## tungsten dioxide (WO<sub>2</sub>) [P6<sub>3</sub>/mmc, #194]
HSE06@PBE results
calculated smallest direct gap: 2.268 eV

## CGe<sub>5</sub> [I-4m2, #119]
DFT-LDA results
remark: doubtful: it includes the strain energy of another functional's geometry
formation energy: 0.42 eV per atom

## GeSc<sub>2</sub>Te<sub>4</sub> [I-4m2, #119]
PET-MAD-S 1.6 (machine-learned potential) results
remark: without LO-TO splitting
highest zone-center phonon frequency: 219 cm⁻¹

## IPTi [P3m1, #156]
DFT-LDA results
calculated band gap: 0.59 eV

## CdHgSTe [R3m, #160]
Stillinger-Weber (force field) results
elastic constant C44: 20.10 GPa

## AlInO3 [R3c]
MACE-MPA-0 (machine-learned potential) results
remark: without LO-TO splitting
highest zone-center phonon frequency: 650 cm⁻¹

## MgZnO2 [P-4m2], +1.5% biaxial strain in the (001) plane, other dimensions held
optB88-vdW results
energy relative to the unstrained cell: 4.460 meV/atom
mean in-plane stress, positive in tension: 3.660 GPa

## Hf2TiVO8 [Cm], +3.6% biaxial strain in the (001) plane
DFT (PBEsol) results
remark: doubtful
energy relative to the unstrained cell: 24.37 meV/atom

## AgLuPrZn [P4mm, #99]
SevenNet-l3i5 (machine-learned potential) results
volume: 24.0 Å³ per atom

## CdClInS<sub>2</sub> [P2/m, #10]
DFT-LDA results
lowest optical phonon at the zone centre (negative if imaginary): 23.18 cm⁻¹

## O<sub>2</sub>SnSr [P4mm, #99]
rev-vdW-DF2 results
lowest optical phonon at the zone centre (negative if imaginary): 144.0 cm⁻¹

## C<sub>2</sub>SiTi [R3m, #160], uniaxially strained by +1.6% along [11-20]
MACE-MPA-0 (machine-learned potential) results
energy relative to the unstrained cell: 1.393 meV/atom
uniaxial stress, positive in tension: 2.393 GPa